Relaxed structures from a DFT study of an O vacancy near the interface of amorphous Y2O3 on amorphous SiO2

They can include metastable forms and reference structures, such as a clean host or a free molecule. Learned potentials proposed many of the starting structures, and made any amorphous part.

A periodic cell (O259Si70Y80, charge +2), relaxed in HSE06:
409
Lattice="11 11 0 -11 11 0 0 0 24.2653" pbc="T T T"
Y -9.845 11.944 0.036
Si 1.268 5.832 0.195
Si 1.225 16.913 0.169
Y -1.915 6.645 0.414
Y -2.008 17.673 0.393
O -0.676 2.243 0.55
Y -3.692 9.564 0.49
O -0.654 13.274 0.481
O -0.254 16.308 0.48
O -0.194 5.228 0.569
Y 7.225 9.572 0.588
O 1.285 7.388 0.695
O -4.036 7.488 0.683
Si -6.813 11.866 0.69
Si 4.19 11.869 0.692
O 1.285 18.44 0.735
O 6.866 7.488 0.777
O -2.339 11.255 0.987
O 2.34 16.132 1.037
O 2.423 5.151 1.119
O 8.626 11.233 1.051
Y 5.029 6.568 1.211
Y -5.897 6.661 1.183
O 5.476 15.557 1.249
O 5.471 11.128 1.328
O -5.503 11.152 1.292
O -5.549 15.468 1.297
O -1.839 8.556 1.419
O -1.907 19.548 1.454
O -7.158 8.421 1.58
O 3.803 8.357 1.636
O 3.193 12.635 1.738
O -3.086 14.029 1.678
O 7.914 14.053 1.741
O -7.78 12.611 1.781
O 0.724 11.115 1.91
O -10.279 11.126 1.967
Y -0.977 14.909 2.124
Y 3.708 14.787 2.178
Y -0.987 3.913 2.271
O -2.366 5.78 2.321
O -2.408 16.732 2.269
Y 3.712 3.723 2.374
O -4.095 9.584 2.645
Y -3.831 12.081 2.639
Y 7.14 12.113 2.692
Y 2.029 7.101 2.838
O 6.858 9.581 2.764
Y -0.872 9.967 2.781
Y -0.892 20.965 2.804
Y 2.053 18.165 2.853
Y -3.335 7.648 3.131
O 5.537 13.679 3.104
O -5.414 13.66 3.228
Y -4.051 15.347 3.207
Y -3.369 18.605 3.175
Y -4.105 4.419 3.267
O -5.1 6.438 3.302
Y -6.278 9.663 3.297
Y 4.654 9.685 3.324
O 5.902 6.292 3.381
Y 1.772 12.177 3.453
O 0.392 13.947 3.525
O 0.421 2.901 3.614
Y -9.229 12.121 3.554
O 3.317 16.349 3.648
O 3.283 5.398 3.763
O 0.698 8.639 3.765
O 0.788 19.753 3.834
O 0.51 5.789 3.904
O 0.538 16.924 3.935
O -2.142 11.534 3.995
O 8.84 11.514 4.037
O -7.505 8.123 4.294
O -2.241 3.834 4.442
O 3.425 8.11 4.37
O -1.944 8.732 4.427
O 3.234 10.866 4.377
O -4.946 11.253 4.38
O -1.97 19.722 4.417
O -7.586 10.964 4.533
O 5.984 11.37 4.463
O -2.326 14.799 4.455
O -8.025 13.717 4.646
O 2.928 13.64 4.798
Y 1.705 15.465 5.042
Y 1.696 4.415 5.088
Y -0.565 7.216 5.068
Y -1.002 13.115 5.12
Y -0.504 18.356 5.133
Y -1.023 2.079 5.181
Y -6.4 6.458 5.217
Y 4.603 6.54 5.204
Y -6.057 12.912 5.162
Y 5.021 13.215 5.157
Y -3.438 10.144 5.296
Y 7.46 10.101 5.295
O 0.639 11.429 5.296
O 6.408 8.112 5.376
O -4.543 8.177 5.415
Y 1.961 9.427 5.414
O -10.293 11.481 5.43
O 6.013 15.271 5.415
Y -8.837 9.426 5.53
O -5.095 14.922 5.93
O 0.571 14.092 6.528
O 2.904 16.639 6.465
O -1.857 17.306 6.514
O 0.515 3.142 6.554
Y -3.084 4.449 6.595
O -2.036 6.48 6.605
O 0.868 7.76 6.558
Y -2.992 15.449 6.607
Y 2.12 12.495 6.748
O 0.684 19.191 6.742
O 3.308 5.322 6.778
Y -8.874 12.595 6.937
O 8.575 13.325 6.882
O -2.224 13.406 6.923
O -7.189 8.353 7.093
O 4.294 12.558 7.15
O 4.211 8.152 7.331
O -4.292 10.71 7.275
O -6.729 12.869 7.292
Y -3.901 7.717 7.435
O 6.618 10.464 7.351
O 2.142 10.402 7.501
Y 6.534 7.89 7.599
O -8.763 10.533 7.596
Y -6.21 14.98 7.842
O -4.418 5.72 7.994
Y 2.398 7.054 8.031
Y -6.442 10.14 8.047
Y 2.241 18.082 7.958
O -4.566 16.611 8.111
Y 0.238 21.044 8.341
O 8.557 8.585 8.425
O -2.033 8.862 8.38
Y 0.102 10.043 8.413
Y 4.378 10.243 8.355
Y 7.678 12.095 8.407
Y -3.215 12.227 8.406
Y -1.142 17.717 8.539
Y -0.257 3.177 8.609
Y -0.927 6.66 8.561
Y -0.176 14.244 8.58
O -1.943 4.592 8.712
O 0.865 5.304 8.657
O 0.794 16.36 8.711
O -1.975 15.562 8.758
O 2.129 13.181 8.948
Y 4.315 13.862 8.859
O 1.736 2.104 9.023
O 9.916 11.93 8.972
O -1.001 12.076 9.032
O 0.636 8.146 9.155
O -5.005 8.629 9.221
O 6.56 13.82 9.3
O 0.394 19.164 9.286
O -4.487 13.774 9.388
O 5.825 8.784 9.521
Y -3.802 4.889 9.915
O 4.625 12.043 9.904
O -7.106 10.304 10.098
Y -3.747 15.833 10.062
O 2.695 18.191 10.24
O 2.753 6.953 10.306
Y -3.193 9.099 10.311
O 3.237 9.69 10.288
O 3.731 4.161 10.427
O -2.456 6.882 10.359
Y 7.755 9.041 10.414
O 0.743 10.588 10.432
O -10.14 10.548 10.451
O 7.733 11.218 10.497
O -3.252 11.276 10.459
O 3.631 15.309 10.526
O -2.474 17.827 10.5
Y 1.691 5.07 10.594
Y 1.628 16.242 10.643
Y -8.495 11.925 10.678
Y 2.595 11.752 10.835
O 0.055 3.449 10.916
Y -6.425 8.242 10.938
O 0.169 14.483 10.914
O 5.508 6.077 11.007
O -5.514 6.163 11.036
Y 1.329 8.535 11.134
Y 9.91 11.687 11.133
Y 4.549 8.085 11.158
Y -1.033 11.701 11.171
O -0.049 6.46 11.337
Y 1.108 19.524 11.258
Y 6.183 12.599 11.461
Y -4.681 12.719 11.457
O -0.052 17.502 11.548
Si 4.681 4.806 11.592
O -1.244 9.424 11.585
Si 4.686 15.896 11.647
Si -1.616 6.382 11.672
O -1.247 20.43 11.664
Si -1.63 17.387 11.813
O -2.287 4.905 11.889
O 5.783 14.742 11.85
O -5.132 14.78 11.955
O -2.231 15.885 12.013
O -2.643 13.3 12.131
O 8.315 13.288 12.052
O 0.825 1.486 12.335
O -4.569 9.11 12.274
O 0.91 12.501 12.341
Si 0.423 3.028 12.442
O 6.415 9.064 12.425
O -6.738 12.161 12.367
Si 0.53 14.046 12.439
O -7.959 8.523 12.626
O 4.176 11.994 12.565
O 3.701 5.387 12.836
O 3.055 8.429 12.805
Si -2.303 3.594 12.897
O 1.625 4.064 12.869
O 1.679 15.125 12.894
O 3.771 16.433 12.938
O -2.008 7.32 12.956
Si -2.211 14.573 13.006
Si -1.442 8.84 13.076
O -2.056 18.345 13.067
Si -1.471 19.859 13.163
O -0.798 3.353 13.446
O -0.691 14.31 13.467
O 0.049 8.729 13.72
Si -4.113 9.769 13.684
O -4.719 11.332 13.728
O 0.045 19.722 13.738
Si 2.385 5.202 13.773
Si 6.879 9.74 13.82
O -2.467 9.873 13.778
Si -6.376 11.604 13.833
Si 2.442 16.228 13.835
O 1.356 6.467 13.919
O 8.526 9.887 13.882
O 6.249 11.279 13.887
Si 4.595 11.509 14.028
O 1.446 17.52 13.979
O -3.245 4.001 14.12
Si -7.529 8.712 14.165
Si 3.471 8.623 14.339
O -6.876 10.159 14.283
O -3.112 14.97 14.254
O 4.097 10.076 14.534
O -6.54 7.555 14.752
Si 0.867 7.775 14.777
Si 0.923 18.832 14.803
O 4.491 7.473 14.887
O -4.434 8.93 15.033
O -6.903 12.575 15.011
O -4.211 6.286 15.12
O 6.589 8.897 15.169
O 4.102 12.534 15.171
O -4.136 17.28 15.186
O 2.194 19.721 15.163
O 2.655 4.772 15.291
O 2.157 8.567 15.281
O 2.674 15.763 15.346
Si -3.684 4.798 15.445
Si -5.117 7.552 15.547
Si -3.62 15.798 15.534
Si 5.923 7.505 15.658
O 0.075 4.237 15.928
O 0.087 15.251 15.991
O -0.029 7.527 16.081
O -4.873 14.981 16.103
O 6.093 14.968 16.078
O 0.067 18.578 16.123
O 1.969 2.562 16.35
Si 1.631 4.127 16.375
Si -7.648 12.753 16.442
Si 1.646 15.145 16.438
O -2.421 4.817 16.471
O 1.976 13.581 16.467
Si 3.346 12.752 16.585
O -2.397 15.832 16.605
O -1.633 2.301 16.799
Si -1.185 3.852 16.875
O -1.609 13.311 16.853
Si -1.155 14.856 16.961
O -5.282 7.501 17.173
O -8.098 11.396 17.182
O 5.772 7.443 17.285
O 2.861 11.4 17.313
O -4.12 12.689 17.266
O 6.871 12.696 17.279
O -6.644 13.619 17.351
Si -5.094 14.004 17.352
Si 5.915 14.024 17.362
O 4.367 13.628 17.473
Si -0.394 7.879 17.62
O -1.887 8.479 17.624
Si -0.383 18.908 17.644
O -1.884 19.487 17.61
O 1.739 4.873 17.815
Si -2.611 12.553 17.877
Si 8.392 12.556 17.86
O 1.76 15.929 17.856
O 4.177 9.32 17.975
O -6.831 9.364 17.975
O -4.198 9.666 18.059
O 6.803 9.667 18.092
O -2.07 11.059 18.099
O 8.931 11.061 18.092
Si -5.435 8.662 18.305
O -0.668 4.043 18.409
Si 5.58 8.651 18.359
O 0.561 8.907 18.43
O 0.538 19.96 18.448
O -0.307 6.527 18.453
Si -2.656 9.612 18.473
Si 8.352 9.614 18.477
Si -7.563 10.687 18.521
O -0.618 15.042 18.486
O -0.311 17.548 18.464
Si 3.442 10.616 18.586
O -4.702 14.802 18.704
O 6.369 14.853 18.678
Si 0.443 5.148 18.783
Si 0.464 16.189 18.825
O -6.545 11.723 19.223
O 4.494 11.616 19.285
O -2.642 13.285 19.322
O 8.393 13.294 19.303
O -8.624 10.226 19.647
O 2.4 10.111 19.709
O -5.401 8.36 19.906
Si 1.118 9.159 19.935
Si -3.847 14.17 19.928
Si 7.195 14.191 19.907
Si 1.133 20.241 19.931
O 5.604 8.402 19.965
O -2.527 9.244 20.055
O 8.499 9.234 20.059
O 0.881 5.191 20.325
O 0.899 16.266 20.361
O 1.412 7.769 20.748
Si -6.011 12.11 20.69
Si 5.045 12.096 20.715
O 6.178 13.236 20.704
O 1.48 18.848 20.709
O 0.053 9.999 20.832
O -4.848 13.223 20.755
O -3.223 4.34 20.855
O -3.26 15.334 20.857
O 0.077 21.056 20.858
O 3.28 5.933 21.062
O 3.311 16.962 21.067
Si 1.705 6.233 21.249
Si 1.749 17.323 21.242
O -2.612 6.871 21.314
Si -5.551 9.152 21.346
O -5.362 10.76 21.251
O 5.714 10.786 21.347
O -2.628 17.855 21.305
Si -2.722 8.474 21.442
Si 8.309 8.461 21.447
Si 5.494 9.178 21.414
O -7.233 12.737 21.528
O 3.817 12.731 21.539
O -5.103 6.024 21.636
O 5.858 6.032 21.593
Si -3.547 5.617 21.78
Si -3.591 16.621 21.762
O -6.842 8.812 22.142
Si 4.392 5.715 22.214
O -4.126 8.838 22.19
O 4.21 8.838 22.22
O 6.923 8.828 22.232
Si 4.414 16.726 22.227
Si -0.341 10.007 22.405
Si -0.331 21.01 22.429
O -1.541 19.879 22.541
O -1.601 8.933 22.557
O -6.526 15.107 22.588
O 4.482 15.115 22.587
O 1.33 5.992 22.802
Si -7.326 13.694 22.83
Si 3.707 13.698 22.829
O 1.341 17.149 22.793
O -0.856 11.443 22.997
O 10.115 11.415 23.055
O -3.189 5.24 23.307
O 0.954 9.764 23.288
O -3.05 12.885 23.327
O -3.282 16.258 23.305
O 0.96 20.781 23.315
O 2.234 2.677 23.447
O 7.93 12.849 23.385
O 2.26 13.667 23.428
O 4.068 6.564 23.524
O 4.077 17.58 23.528
Y -8.155 8.706 23.851
Y 2.841 8.695 23.873
O -6.231 13.055 23.945
O 4.788 13.072 23.972
Si -1.799 12.325 24.114
Y -4.287 14.418 24.096
Y 6.775 14.442 24.15
O -7.781 10.883 24.164
O 3.231 10.872 24.168
Y 1.172 11.935 24.247
Si 9.183 12.298 24.177

A periodic cell (O259Si70Y80, charge +1, net moment 1 μB), relaxed in HSE06:
409
Lattice="11 11 0 -11 11 0 0 0 24.2653" pbc="T T T"
Y -9.802 11.936 0.018
Y 1.199 11.947 0.017
Si 1.232 5.886 0.173
Si 1.227 16.899 0.153
Y -1.948 6.681 0.438
Y -1.971 17.682 0.412
O -0.225 5.276 0.548
Y -3.702 9.635 0.495
Y 7.274 9.637 0.491
O -0.237 16.296 0.511
O -0.607 2.264 0.558
Si -6.735 11.882 0.632
Si 4.256 11.886 0.639
O -0.607 13.282 0.559
O 1.283 7.423 0.713
O -4.045 7.54 0.665
O 6.929 7.54 0.667
O 1.291 18.433 0.7
O -2.294 11.26 1.032
O 8.698 11.254 1.03
O 2.369 16.161 1.038
O 2.385 5.16 1.056
O -5.33 11.263 1.068
O 5.654 11.257 1.083
Y -5.869 6.667 1.161
Y 5.107 6.654 1.15
O -5.488 15.548 1.227
O 5.519 15.562 1.227
O -1.877 19.57 1.437
O -1.861 8.571 1.464
O 3.822 8.349 1.712
O -7.17 8.354 1.71
O -3.073 14.053 1.704
O 7.936 14.055 1.708
O -7.716 12.573 1.756
O 3.266 12.581 1.752
O -10.223 11.075 1.931
O 0.773 11.07 1.917
Y -7.251 14.728 2.096
Y 3.747 14.735 2.083
Y -0.942 3.947 2.29
O -2.378 5.816 2.348
Y -0.931 14.968 2.278
O -2.386 16.82 2.33
O -4.163 9.641 2.637
O 6.837 9.644 2.638
Y -3.883 12.076 2.658
Y 7.12 12.077 2.662
Y 2.061 7.048 2.836
Y -0.867 9.978 2.791
Y 2.07 18.042 2.81
Y -0.881 20.974 2.772
Y -3.367 7.713 3.144
Y 7.617 7.708 3.122
O -5.456 13.668 3.144
O 5.544 13.67 3.114
Y -4.076 4.415 3.219
Y -4.077 15.413 3.208
O -5.122 6.432 3.291
O 5.867 6.421 3.28
Y -9.14 12.073 3.481
Y 1.844 12.07 3.477
O 0.471 2.842 3.584
Y -6.226 9.412 3.644
Y 4.77 9.415 3.635
O 0.437 13.831 3.574
O 3.299 5.161 3.675
O 0.713 8.602 3.742
O 3.303 16.179 3.654
O 0.693 19.585 3.708
O 0.516 5.73 3.842
O 0.499 16.709 3.776
O -2.147 11.511 3.967
O 8.86 11.502 3.972
O -2.202 3.806 4.375
O -7.725 10.716 4.445
O 3.277 10.723 4.424
O -2.206 14.83 4.375
O -1.986 19.736 4.433
O -7.656 7.906 4.469
O 3.354 7.903 4.478
O -1.974 8.752 4.452
O -4.978 11.349 4.494
O 6.033 11.355 4.494
O 2.927 13.525 4.893
Y -0.591 18.162 4.943
Y -0.576 7.192 4.991
O -8.042 13.505 4.953
Y 1.667 15.331 5.027
Y -1.041 2.036 5.122
Y 1.68 4.325 5.059
Y -1.056 13.048 5.117
Y 4.566 6.182 5.17
O -4.697 8.362 5.241
O 6.275 8.358 5.241
Y -5.902 13.178 5.215
Y 5.058 13.178 5.178
Y 4.564 17.198 5.18
O -10.353 11.354 5.306
O 0.639 11.357 5.306
Y -9.104 9.334 5.393
Y 1.94 9.345 5.434
Y -3.426 10.224 5.37
Y 7.566 10.203 5.37
O -4.996 15.302 5.393
O 6.004 15.294 5.393
O -1.911 6.299 6.444
O -1.888 17.287 6.43
Y -3.064 4.439 6.541
O 2.963 5.439 6.543
O 0.466 14.012 6.55
Y -3.059 15.456 6.515
O 2.94 16.447 6.51
O 0.502 2.98 6.574
O 0.677 7.858 6.642
O -2.77 13.162 6.602
O 8.316 13.163 6.635
O 0.665 18.819 6.602
Y -8.873 12.404 6.765
Y 2.1 12.435 6.762
O 4.302 12.493 7.176
O -6.644 12.468 7.285
O -6.769 8.116 7.361
O 4.17 8.175 7.402
O -4.341 10.434 7.428
O 6.641 10.413 7.436
Y -4.509 7.904 7.461
Y 6.342 7.95 7.473
O -8.841 10.318 7.484
O 2.15 10.368 7.525
Y 2.332 18.005 7.937
O -4.345 5.806 7.983
Y 2.338 7.005 7.983
O -4.382 16.815 7.982
Y -6.641 10.143 8.243
Y 0.061 9.96 8.348
Y -1.022 6.716 8.402
O -2.03 8.855 8.396
Y 4.342 10.276 8.395
Y -3.336 12.162 8.396
Y 7.669 12.155 8.396
Y -1.018 17.751 8.365
O -1.985 19.904 8.412
Y 0.045 20.991 8.35
Y -0.111 3.248 8.647
O -1.919 4.491 8.623
Y -0.088 14.251 8.641
O -1.967 15.448 8.607
O 0.833 16.345 8.728
O 0.855 5.309 8.75
Y 4.302 13.867 8.842
Y -6.743 13.971 8.83
O -1.095 12.121 8.928
O 2.118 13.191 8.943
O -1.076 1.119 8.954
O -8.827 13.156 8.968
O 0.591 8.111 9.204
O 0.6 19.138 9.175
O 6.531 13.872 9.307
O -5.083 8.705 9.461
O 5.88 8.723 9.512
O -4.589 13.792 9.456
Y -3.748 15.936 9.834
Y -3.746 4.909 9.862
O 4.614 12.063 9.917
O -2.382 6.856 10.349
O 2.785 6.979 10.285
Y -3.155 9.079 10.308
Y 7.836 9.081 10.299
O 3.257 9.718 10.345
O -7.589 9.9 10.254
O -2.39 17.851 10.32
O 2.776 18.057 10.262
O -10.262 10.631 10.371
O 0.725 10.63 10.356
O 7.749 11.242 10.48
O -3.261 11.263 10.491
O 3.643 15.205 10.581
O 3.641 4.12 10.666
Y 1.649 5.205 10.725
Y 1.66 16.235 10.685
Y -8.487 11.831 10.829
Y 2.576 11.784 10.845
O 0.193 3.384 10.941
O 0.19 14.449 10.924
O -5.464 6.028 11.055
O 5.526 5.961 11.076
Y 4.591 8.043 11.148
Y -6.396 8.096 11.098
Y 1.354 8.604 11.116
Y -1.066 11.732 11.098
Y 9.889 11.743 11.116
Y 1.309 19.6 11.11
O -0.003 6.501 11.498
Y 6.169 12.578 11.488
O -0.003 17.546 11.475
O -1.24 9.476 11.615
Y -4.705 12.663 11.568
O -1.235 20.471 11.609
Si -1.586 6.399 11.698
Si 4.697 15.797 11.698
Si -1.586 17.412 11.673
Si 4.688 4.756 11.772
O -2.231 4.902 11.886
O -2.218 15.913 11.868
O 5.742 14.641 12.028
O -2.632 13.328 12.098
O 8.313 13.306 12.053
O -5.275 14.632 12.21
O 0.884 1.448 12.419
O -4.558 9.064 12.358
O 6.437 9.054 12.377
O -6.778 11.954 12.426
O 0.869 12.474 12.373
Si 0.499 2.993 12.497
Si 0.523 14.026 12.462
O 4.147 11.976 12.567
O -7.942 8.441 12.741
O 3.08 8.395 12.809
Si -2.271 3.596 12.9
O -2.042 7.355 12.947
Si -2.214 14.64 12.918
O 1.699 15.075 12.915
O 3.75 16.445 12.928
O -2.06 18.355 12.923
O 1.65 4.065 12.963
O 3.707 5.444 12.951
Si -1.44 8.862 13.091
Si -1.451 19.858 13.084
O -0.769 3.317 13.44
O -0.709 14.382 13.44
O 0.055 8.728 13.718
O 0.04 19.706 13.716
Si -4.099 9.729 13.757
Si 6.896 9.724 13.774
O -2.459 9.862 13.845
O 8.54 9.861 13.841
O -4.734 11.283 13.809
O 6.253 11.266 13.838
Si 2.431 16.213 13.841
Si 2.394 5.21 13.872
Si -6.396 11.504 13.917
O 1.354 6.457 14.016
Si 4.6 11.496 14.018
O 1.393 17.465 13.987
O -3.177 4.032 14.139
O -3.105 15.081 14.16
Si -7.539 8.64 14.28
Si 3.474 8.619 14.344
O -6.886 10.085 14.45
O 4.108 10.07 14.536
Si 0.862 7.802 14.801
Si 0.874 18.794 14.787
O -6.538 7.498 14.871
O 4.48 7.48 14.935
O -6.931 12.547 15.026
O -4.425 8.906 15.114
O 6.59 8.906 15.139
O -4.191 6.28 15.168
O 4.13 12.528 15.166
O -4.146 17.298 15.212
O 2.154 19.633 15.234
O 2.155 8.601 15.283
O 2.676 4.765 15.382
O 2.692 15.76 15.351
Si -3.657 4.793 15.465
Si -3.615 15.81 15.492
Si -5.1 7.528 15.63
Si 5.926 7.531 15.674
O 0.082 4.24 15.98
O -4.847 14.94 16.041
O 0.095 15.237 15.975
O -0.055 7.593 16.095
O 6.12 14.939 16.063
O -0.014 18.557 16.096
O 1.956 2.543 16.392
Si 1.635 4.11 16.438
O 1.983 13.576 16.445
Si 1.652 15.14 16.429
O -2.416 4.826 16.515
Si -7.657 12.738 16.463
Si 3.356 12.754 16.568
O -2.394 15.819 16.564
O -1.628 2.315 16.848
O -1.611 13.305 16.847
Si -1.183 3.864 16.925
Si -1.154 14.85 16.937
O -8.099 11.377 17.197
O -5.239 7.481 17.259
O 5.791 7.486 17.303
O 2.865 11.409 17.3
O -4.12 12.679 17.264
O 6.874 12.689 17.299
O -6.636 13.617 17.342
Si -5.084 14.001 17.316
Si 5.92 14.018 17.36
O 4.368 13.638 17.459
Si -0.411 7.915 17.638
Si -0.414 18.905 17.625
O -1.915 19.49 17.615
O -1.921 8.472 17.662
O 1.756 15.925 17.845
O 1.745 4.843 17.88
Si -2.612 12.559 17.881
Si 8.39 12.564 17.896
O -6.825 9.346 17.995
O 4.176 9.347 17.993
O -4.208 9.695 18.102
O 6.8 9.714 18.11
O -2.066 11.068 18.115
O 8.947 11.074 18.116
O -0.266 6.556 18.448
Si -5.424 8.668 18.357
Si 5.583 8.69 18.377
O 0.512 8.977 18.439
O 0.512 19.963 18.423
O -0.685 4.073 18.461
Si -2.662 9.629 18.503
Si 8.351 9.631 18.486
Si -7.566 10.667 18.534
O -0.626 15.045 18.465
O -0.319 17.55 18.454
Si 3.436 10.645 18.589
O -4.695 14.826 18.654
O 6.361 14.86 18.671
Si 0.443 5.168 18.818
Si 0.457 16.19 18.808
O -6.562 11.715 19.237
O 4.473 11.66 19.29
O -2.657 13.308 19.319
O 8.365 13.3 19.341
O -8.636 10.201 19.645
O 2.383 10.152 19.704
Si 1.087 9.224 19.938
Si -3.865 14.208 19.903
Si 7.169 14.217 19.922
Si 1.099 20.24 19.912
O -5.396 8.395 19.959
O 5.603 8.445 19.983
O 8.507 9.248 20.062
O -2.518 9.275 20.085
O 0.903 16.256 20.34
O 0.87 5.231 20.358
O 1.36 7.825 20.729
Si -6.026 12.137 20.694
Si 5.001 12.143 20.729
O -4.879 13.269 20.727
O 6.136 13.286 20.73
O 1.404 18.846 20.702
O 0.047 10.074 20.85
O -3.296 15.383 20.827
O 0.064 21.081 20.838
O -3.255 4.383 20.853
O 3.268 6.056 21.039
O 3.299 17.061 21.042
Si 1.688 6.309 21.245
Si 1.721 17.332 21.23
O -2.624 6.906 21.345
O -5.36 10.806 21.279
O -2.638 17.889 21.325
Si -5.54 9.198 21.394
Si 5.486 9.223 21.431
O 5.672 10.835 21.362
Si -2.709 8.51 21.475
Si 8.313 8.495 21.458
O -7.253 12.759 21.529
O 3.761 12.776 21.536
O 5.853 6.084 21.637
O -5.12 6.076 21.651
Si -3.569 5.652 21.796
Si -3.598 16.649 21.776
Si 4.359 5.784 22.202
O -6.82 8.846 22.199
O -4.107 8.895 22.223
O 6.933 8.9 22.227
Si 4.382 16.79 22.212
O 4.222 8.855 22.255
Si -0.315 10.037 22.432
Si -0.301 21.028 22.419
O -6.615 15.17 22.507
O 4.399 15.179 22.527
O -1.534 19.921 22.547
O -1.574 8.96 22.576
O 1.302 6.066 22.79
Si -7.357 13.753 22.804
Si 3.65 13.765 22.814
O 1.322 17.095 22.773
O 10.185 11.443 23.051
O -0.806 11.464 23.054
O -3.215 5.256 23.316
O 0.991 9.77 23.287
O -2.979 12.879 23.343
O 8.018 12.878 23.345
O -3.244 16.252 23.297
O 1.005 20.776 23.279
O 2.217 2.709 23.452
O 4.017 6.602 23.526
O 2.22 13.721 23.451
O 4.045 17.617 23.533
Y -8.129 8.722 23.922
Y 2.86 8.727 23.934
O -6.26 13.177 23.941
O 4.741 13.182 23.955
O -7.716 10.897 24.126
O 3.276 10.904 24.126
Y -4.2 14.406 24.121
Y 6.808 14.414 24.13
Si -1.748 12.343 24.182
Si 9.249 12.331 24.176
